Computed values

Formula, Space group, Functional, Remark, Formation energy from the elements [eV per atom]
ZnHg3SeTe3, "Cm, No. 8", r²SCAN+rVV10+SOC, doubtful: it includes the strain energy of another functional's geometry, -0.3
AlGa3P2Sb2, "Pmm2, No. 25", r²SCAN+rVV10, -, -0.3
InGa4N4Sb, Cm, r²SCAN+SOC, doubtful: it includes the strain energy of another functional's geometry, -0.2
VAgZnO4, "I-4, No. 82", r²SCAN, -, -1.8
Al4NPAs2, "P-4m2, No. 115", WC, doubtful: it includes the strain energy of another functional's geometry, -0.5
HfNbSi2CGe3, Cm, r²SCAN, -, 0.1
Ir2RhNb, "P4/mmm, No. 123", rSCAN, -, -0.7
Pb4CaS5, "Immm, No. 71", GGA-PBEsol, -, -0.9
Ga2MgSr, "Fm-3m, No. 225", mBEEF, -, -0.2
LiHg2TlS4, I-42m, MS2, doubtful: it includes the strain energy of another functional's geometry, -0.4
Al9WMo2, "Fmmm, No. 69", vdW-DF2, -, -0.2
Ba4AsSe2Br, P2/m, r²SCAN, -, -2.1
Sr4Cl3FAt4, I-42m, BEEF-vdW, -, -2.4
MgHfF6, R-3, HSE, -, -3.9
LaO, "I-43m, No. 217", SevenNet-0 (machine-learned potential), -, -2.8
BiInS2, "R-3m, No. 166", r²SCAN, -, -0.4